DFT results

- calcium tin oxide Ca2SnO4 [I4/mmm, no. 139]: DD-RSH-CAM calculated energy gap 5.95 eV; vs observed: Ca2SnO4 (Pbam): band gap = 5.05 eV
- zinc gallium tin oxide ZnGa2SnO6 [R3, no. 146]: DSH calculated energy gap 4.79 eV
- SnSi2O6 [C222], C222 order with 67% unlike pairs: HSE06 calculated energy gap 5.21 eV
- C3H6CrN2O6 [P21/m], -2.25% biaxial strain in the (001) plane: HSE06 calculated energy gap 2.82 eV
- Ir3Pt4Cu intermetallic [P4/mmm, no. 123], at the lattice parameters of Co3Pt4Cu: PBEsol calculated energy gap 0.00 eV
- ordered MgHfSb0.5As0.5 [Cmcm, no. 63], under biaxial strain of -1% in the (001) plane: HSE06 calculated energy gap 0.00 eV
- POBr3 [Pmn21, no. 31]: HSE06+D3 calculated energy gap 4.82 eV
- Rb2CuNiCl6 [P-3m1], +2% biaxial strain in the (0001) plane: PBEsol calculated energy gap 0.00 eV
- MgAu2Ga intermetallic [P63/mmc, no. 194]: LDA calculated energy gap 0.00 eV
- lithium magnesium nickel hydride Li2MgNi3H9 [P-3m1, no. 164], under biaxial strain of +3% in the (0001) plane, other dimensions fixed: HSE06 calculated energy gap 0.00 eV
- ScTiCu4In2 intermetallic [I4mm, no. 107]: optPBE-vdW calculated energy gap 0.00 eV
- Zn2Al2N2SO [Pm], on the lattice of Zn2Ga2N2SO: HSE06 calculated energy gap 2.02 eV
- cassiterite (SnO2), at the lattice parameters of ZrO2: LDA calculated energy gap 0.43 eV; vs observed: SnO2 (P42/mnm): band gap = 3.5 eV (n-type electrode)
- manganese aluminum boride Mn3AlB4 [Pmmm, no. 47], under biaxial strain of +2% in the (001) plane: r2SCAN+rVV10 calculated energy gap 0.00 eV
- Li2ZnSiTe4 [P1, no. 1]: SG4 calculated energy gap 0.78 eV
- Sb [C2/m]: HSE06+D3(BJ) calculated energy gap 0.00 eV; vs observed: Sb (amorphous): band gap = 0.1 eV
- scandium aluminum niobium oxide Sc2AlNbO7 [C2/m, no. 12], C2/m-ordered, unlike-pair fraction 0%: HSE12 calculated energy gap 3.54 eV
- C3H6MoN2O6 [P21/m, no. 11], under an applied pressure of 4.5 GPa: HSE06 calculated energy gap 3.80 eV
- RuRh3Al4 intermetallic [P4/mmm, no. 123]: PBEsol calculated energy gap 0.00 eV
- BeCdSiO4 [I-4, no. 82]: GW (G0W0@r2SCAN) calculated energy gap 5.56 eV
- niobium selenide NbSe [P63/mmc, no. 194], at the lattice parameters of NbS: PBEsol calculated energy gap 0.00 eV
- ordered Sc3Te0.5Se0.5 [Amm2, no. 38], under biaxial strain of +2% in the (001) plane: HISS+SOC calculated energy gap 0.00 eV
- Pt4NiAl2Ge3 [Amm2]: HISS calculated energy gap 0.00 eV
- ordered Si0.5Ge0.5S2 [I-4, no. 82]: HSE06 calculated energy gap 3.71 eV
- zirconium tantalum sulfide Zr2TaS6 [C2/m, no. 12]: HSE06 calculated energy gap 0.00 eV
- Bi3SbSeTe5 [R3m], at 1 GPa: TPSSh calculated energy gap 0.66 eV
- zirconium tin platinum selenide ZrSnPt2Se8 [P2/m, no. 10]: HSE06 calculated energy gap 0.96 eV
- beryllium mercury zinc selenide BeHgZn2Se4 [R3m, no. 160], at the lattice parameters of BeHgZn2S4: CAM-B3LYP calculated energy gap 4.93 eV
- ordered YGa0.5Al0.5N2 [C2/m, no. 12], +1% [010] uniaxial strain: HSE06 calculated energy gap 2.18 eV
- KNaZn3O4 [Cm]: LDA (VWN) calculated energy gap 1.13 eV
- C2H8ClNOGe [P-1, no. 2], under an applied pressure of 3 GPa: LDA calculated energy gap 3.70 eV
- C14H4S12 [P-1, no. 2]: HSE06+D3(BJ) calculated energy gap 2.01 eV